First-principles data

Task: estimate the HISS + one-dimensional multiphonon theory with HSE06 coupling result for Mn on Hf's site in monoclinic HfO2 [P21/c] (net spin 4 μB at charge -1 and 5 μB at charge -2) (remark: such values missed their lab check badly, and real capture can be far faster).
Answer: direct multiphonon electron capture cross-section at 300 K, charge state -1 7.1e-22 cm²

Q: What does rev-vdW-DF2//r²SCAN+rVV10 give for the reaction HfCp(NMe2)3 → C11H22HfN3* + H* (by C-H scission; HfCp(NMe2)3 = (cyclopentadienyl)tris(dimethylamido)hafnium) at a full inhibitor layer of butylamine (bound by BuNH2 → C4H10N* + ½ H2; 6.1 per nm²) on bare Cu(111) slab (1.48 nm² of surface per supercell) (remark: not checked against measurements; a surface atom is drawn up, over an unknown barrier; from a constrained structure, not a true saddle)?
A: The transition-state energy relative to the separated reactants is 3.88 eV, the ETS − EIS, with the adsorbed state as initial state (IS) is 4.31 eV and the shift of the transition-state energy by the inhibitor, inhibited less uninhibited surface, each at its best site is 4.23 eV.

Q: What does r²SCAN+rVV10 give for a free-standing (101) slab of polar orthorhombic (Pca21) ZrO2 with 6 cation layers (polar axis along c, 1×2 supercell, 1 O²⁻ transferred from the negative to the positive surface per 74 Å²) (remark: the same calculation in HSE06 missed its lab check; the k-mesh can miss a band edge)?
A: The E_vac − E_VBM(bulk) at the positive polar surface is 6.86 eV and the ionisation potential from the bulk valence band maximum at the negatively polarised face is 6.57 eV.

Q: What does HSE06 on r²SCAN geometries give for an O atom (bonded to 4 In; 3.77 Å from the defect) at interstitial H (charge +1; as a hydroxyl; nearest metals In at 2.4 Å, In at 2.6 Å, In at 2.7 Å, Zn at 2.7 Å and In at 3.1 Å) in amorphous InGaZnO_x (In/Ga/Zn molar ratio 4/1/1) (remark: such values missed their lab check; a learned potential made the glass)?
A: The ¹⁷O quadrupole coupling C_Q (eQV_zz/h) is 3.74 MHz.

Q: What does r²SCAN on r²SCAN+rVV10 geometries give for an S atom (bonded to 2 H, and to 2 Ru of the surface) of intact adsorbed H2S on Ru(0001) (clean surface) (areal coverage of 0.99 per square nanometer) (remark: at best metastable, as a reacted form is lower)?
A: The ground-state Bader charge of S is -0.01 e, the Bader charge on S in the core-hole state, including the charge of the hole is -0.26 e and the increase in the adsorbate's Bader electron population with the core hole (an overestimate of the charge transfer) is 0.82.

Task: estimate the r2SCAN result for an O atom (bonded to 1 Ga and 3 Zn; 3.46 Å from the defect) at interstitial H (charge -1; as H on metal; nearest metals Zn at 1.6 Å, Zn at 2.7 Å, Zn at 2.8 Å, Zn at 3.0 Å and Zn at 3.2 Å) in Ga-Zn-O in the amorphous phase (Ga:Zn at. ratio 1:5) (remark: not checked against measurements; a learned potential made the glass; usually not the lowest form at this charge; includes a lasting rearrangement of the glass; without the cell's charged background, about 0.2 eV higher per unit of positive charge; with the core hole its sign may differ).
Answer: initial-state contribution to the O 1s binding energy shift from the average over O atoms in the defect-free film 0.36 eV and initial-state contribution to the O 1s binding energy shift, referenced to the same atom with no defect present 0.01 eV

Q: What does HSE06+D3(BJ)//r²SCAN+rVV10 give for Rh_2 supported on non-terminated Si(100) with a p(2×2) buckled-dimer structure (most stable structure found, including reactions with the surface) (remark: the same calculation in r2SCAN+rVV10 missed its lab check; an atom lies within the surface; includes the cost of raising sunken adatoms to the surface; it reacts with the surface, and a lower structure may well be missing; the program warned about an electronic state)?
A: The Eb/n relative to isolated adatoms (positive = attractive) is 0.10 eV.

Q: What does LDA on rescaled PBEsol geometries give for the step along [010] on the Al-terminated (100) surface of nickel monoaluminide [Pm-3m, no. 221] ((501) vicinal model, 14.3 Å terrace width, non-reconstructed one-layer step, energetically preferred edge termination in PBEsol halfway between the chemical potential limits, 8-coordinate Al as its lowest-coordinated atom, aluminum deficiency of 0.5 atoms per edge repeat referenced to crystal and terraces) (remark: such dipoles came out smaller than the few measured ones)?
A: The step dipole moment per repeat unit (positive when it reduces the work function) is -0.150 D.

Task: estimate the ωB97M-V//ωB97X-D3(BJ) result for the gas-phase ion-pair formation e⁻ + BH2(NHMe) → BH2⁻ + NHMe⁺ (rearranged) + e⁻ (remark: not checked against measurements; a ground state's spin is unsure).
Answer: Eth (thermochemical, 0 K) 11.58 eV

Task: estimate the CCSD(T)//PBE0-D3(BJ) result for the gas-phase reaction Si(tBu)(OMe)3 → SiH(OMe)3 + Me2C=CH2 (remark: not checked against measurements).
Answer: enthalpy change of the reaction at 298 K 108.6 kJ/mol

Q: What does r²SCAN+rVV10//rev-vdW-DF2 give for SiCl4(ads) → SiCl3(ads) + Cl(ads) on the W(110) surface (remark: the same calculation in rev-vdW-DF2 missed its lab check; the saddle is mainly another motion than the bond's breaking)?
A: The activation energy from the adsorbed reactant is 0.08 eV and the transition-state energy relative to the gas-phase reactant is -0.66 eV.

Q: What does HSE06 give for an O vacancy with added N near the interface of amorphous Al2O3 on bixbyite In2O3(001) (0.1 Å into the amorphous Al2O3 from interface 1) (remark: one site in one model; a nearby site is lower; a lower state of another sort isn't counted; a lower structure may be missing; a lower electronic state wasn't relaxed; includes a wider rearrangement of the stack; not checked against measurements)?
A: The reaction energy ΔE for passivation with a reservoir of N2 molecules and the Fermi level in the middle of the bixbyite In2O3 band gap (exothermic if ΔE < 0) is 1.17 eV and the passivation reaction energy (negative if exothermic) from NH3, releasing 3/2 H2 (Fermi level at mid-gap of bixbyite In2O3) is 2.28 eV.